Calculated properties

p(2×2)-reconstructed clean Si(100) with buckled dimers, one impact of a neutral 25 eV H atom, θi = 0° from the normal, aim point 0.1 Å off the topmost Si, impact parameter b = 0.10 Å (top Si) and 1.82 Å (Si, 1.4 Å deep), T_slab = 0 K, depth = 0 at the topmost host atom, positive downward; r2SCAN molecular dynamics (remark: the pseudopotentials make the closest collision's repulsion too low; one trajectory, not a mean); kinetic energy of the projectile (at 5.4 fs) 24.16 eV; kinetic energy of the projectile (at 6.4 fs) 22.74 eV; kinetic energy of the projectile (at 7.3 fs) 21.69 eV